Simulation summary

r²SCAN+rVV10 gives ordered Hg₀.₅Cd₀.₅Po (#160) an EFG tensor eigenvalue Vzz for Hg of -0.20 ×10²¹ V/m², an EFG asymmetry (Hg) of 0.00, an unsigned quadrupole coupling constant (QCC) of Hg of 1.89 MHz and a highest Hg NQR frequency of 0.944 MHz. r2SCAN gives BaAu₂Al₂ (#15) an EFG tensor eigenvalue Vzz for Au of 35.4 ×10²¹ V/m² and an EFG asymmetry (Au) of 0.50. r2SCAN predicts that Hf₂Co₃Pt₃ (#47) has an EFG tensor eigenvalue Vzz for Hf of 3.80 ×10²¹ V/m², an unsigned quadrupole coupling constant (QCC) of Hf of 309 MHz and a highest Hf NQR frequency of 60.9 MHz. r2SCAN gives Y₂Pt₂Al (#15) an EFG tensor eigenvalue Vzz for Pt of 29.1 ×10²¹ V/m² and an EFG asymmetry (Pt) of 0.44. r2SCAN gives HfZrPt (#62) an EFG tensor eigenvalue Vzz for Pt of 12.2 ×10²¹ V/m² and an EFG asymmetry (Pt) of 0.43. r2SCAN gives BaAuGe (#198) an EFG tensor eigenvalue Vzz for Au of 38.3 ×10²¹ V/m² and an EFG asymmetry (Au) of 0.00. r2SCAN predicts that Y₄Ir₂Ag (#166) has an EFG tensor eigenvalue Vzz for Ir of 2.24 ×10²¹ V/m², an EFG asymmetry (Ir) of 0.00, an unsigned quadrupole coupling constant (QCC) of Ir of 44.2 MHz and a highest Ir NQR frequency of 22.1 MHz. r2SCAN predicts that V₆PtAl₅ (#71) has an EFG tensor eigenvalue Vzz for Pt of -21.5 ×10²¹ V/m² and an EFG asymmetry (Pt) of 0.34. r2SCAN predicts that SrIrSiN (#129) has an EFG tensor eigenvalue Vzz for Ir of 32.3 ×10²¹ V/m² and an EFG asymmetry (Ir) of 0.00. r2SCAN predicts that Ti₃Pd₂Pt (#123) has an EFG tensor eigenvalue Vzz for Pd of -0.06 ×10²¹ V/m², an EFG asymmetry (Pd) of 0.00, an unsigned quadrupole coupling constant (QCC) of Pd of 0.882 MHz, a highest Pd NQR frequency of 0.265 MHz, an EFG tensor eigenvalue Vzz for Pt of -7.23 ×10²¹ V/m² and an EFG asymmetry (Pt) of 0.00. r2SCAN predicts that RhIrGe₂ (#31) has an EFG tensor eigenvalue Vzz for Ir of 20.8 ×10²¹ V/m², an EFG asymmetry (Ir) of 0.43, an unsigned quadrupole coupling constant (QCC) of Ir of 411 MHz and a highest Ir NQR frequency of 212 MHz. r2SCAN predicts that LiIrPt2 (Cmmm) has an EFG tensor eigenvalue Vzz for Ir of 5.43 ×10²¹ V/m² and an EFG asymmetry (Ir) of 0.44. r2SCAN predicts that Ag₄Au₂Ga (#65) has an EFG tensor eigenvalue Vzz for Au of -3.66 ×10²¹ V/m², an EFG asymmetry (Au) of 0.34, an unsigned quadrupole coupling constant (QCC) of Au of 48.4 MHz and a highest Au NQR frequency of 24.7 MHz. r2SCAN gives ScIr₄B₄ (#137) an EFG tensor eigenvalue Vzz for Ir of -9.69 ×10²¹ V/m² and an EFG asymmetry (Ir) of 0.97. r2SCAN gives La₂Ir₄ZnAs₃ (#115) an EFG tensor eigenvalue Vzz for Zn of -0.13 ×10²¹ V/m². r2SCAN gives Pt₂AgIn (#123) an EFG tensor eigenvalue Vzz for Pt of -15.6 ×10²¹ V/m² and an EFG asymmetry (Pt) of 0.82. r2SCAN predicts that Y₅Ir₂O₁₂ (#12) has an EFG tensor eigenvalue Vzz for Ir of -16.3 ×10²¹ V/m², an EFG asymmetry (Ir) of 0.49, an unsigned quadrupole coupling constant (QCC) of Ir of 323 MHz and a highest Ir NQR frequency of 168 MHz. r2SCAN gives Ir2Te3 (Pbcn) an EFG tensor eigenvalue Vzz for Ir of 2.84 ×10²¹ V/m², an EFG asymmetry (Ir) of 0.71, an unsigned quadrupole coupling constant (QCC) of Ir of 56.0 MHz and a highest Ir NQR frequency of 30.3 MHz. r2SCAN gives V₆ReOs (#123) an EFG tensor eigenvalue Vzz for Os of 0.40 ×10²¹ V/m², an EFG asymmetry (Os) of 0.00, an unsigned quadrupole coupling constant (QCC) of Os of 8.24 MHz and a highest Os NQR frequency of 4.12 MHz. r2SCAN gives BaCaGa (#107) an EFG tensor eigenvalue Vzz for Ga of -4.46 ×10²¹ V/m², an EFG asymmetry (Ga) of 0.01, an unsigned quadrupole coupling constant (QCC) of Ga of 18.4 MHz and a highest Ga NQR frequency of 9.22 MHz. r2SCAN gives K₂SrOsO₆ (#87) an EFG tensor eigenvalue Vzz for Os of 1.19 ×10²¹ V/m², an EFG asymmetry (Os) of 0.00, an unsigned quadrupole coupling constant (QCC) of Os of 24.8 MHz and a highest Os NQR frequency of 12.4 MHz. r2SCAN predicts that Sr₄Au₂N (#139) has an EFG tensor eigenvalue Vzz for Au of 8.73 ×10²¹ V/m², an EFG asymmetry (Au) of 0.00, an unsigned quadrupole coupling constant (QCC) of Au of 116 MHz and a highest Au NQR frequency of 57.8 MHz. r2SCAN gives Ba₄AuIn₂ (#139) an EFG tensor eigenvalue Vzz for Au of -5.74 ×10²¹ V/m² and an EFG asymmetry (Au) of 0.00. r2SCAN predicts that LaTiPt2Cu (I-4m2) has an EFG tensor eigenvalue Vzz for Pt of -30.8 ×10²¹ V/m². r²SCAN+U predicts that FeSnIrO₆ (#163) has an EFG tensor eigenvalue Vzz for Ir of 9.79 ×10²¹ V/m² and an EFG asymmetry (Ir) of 0.00. r2SCAN gives Ti₂Cu₂AuZn₂ (#166) an EFG tensor eigenvalue Vzz for Au of 2.17 ×10²¹ V/m², an EFG asymmetry (Au) of 0.42, an unsigned quadrupole coupling constant (QCC) of Au of 28.8 MHz and a highest Au NQR frequency of 14.8 MHz. r2SCAN gives La₅ZnSi₂ (#140) an EFG tensor eigenvalue Vzz for Zn of 0.52 ×10²¹ V/m², an EFG asymmetry (Zn) of 0.00, an unsigned quadrupole coupling constant (QCC) of Zn of 1.53 MHz and a highest Zn NQR frequency of 0.460 MHz. r²SCAN+rVV10 predicts that Tl₂HgZn₂I₆ (#2) has an EFG tensor eigenvalue Vzz for Hg of 3.21 ×10²¹ V/m², an EFG asymmetry (Hg) of 0.83, an unsigned quadrupole coupling constant (QCC) of Hg of 30.0 MHz and a highest Hg NQR frequency of 16.6 MHz. r2SCAN predicts that Mg₂PdPt (#65) has an EFG tensor eigenvalue Vzz for Pt of 14.2 ×10²¹ V/m² and an EFG asymmetry (Pt) of 0.43. r2SCAN gives Sc₂PtCu (#123) an EFG tensor eigenvalue Vzz for Pt of 8.23 ×10²¹ V/m² and an EFG asymmetry (Pt) of 0.00. r2SCAN gives PdAu₂ (#139) an EFG tensor eigenvalue Vzz for Au of -0.47 ×10²¹ V/m² and an EFG asymmetry (Au) of 0.00. r2SCAN gives Ir2PtZn4 (Cmmm) an EFG tensor eigenvalue Vzz for Ir of -9.37 ×10²¹ V/m², an EFG asymmetry (Ir) of 0.75, an unsigned quadrupole coupling constant (QCC) of Ir of 185 MHz, a highest Ir NQR frequency of 101 MHz, an EFG tensor eigenvalue Vzz for Pt of 19.1 ×10²¹ V/m² and an EFG asymmetry (Pt) of 0.39.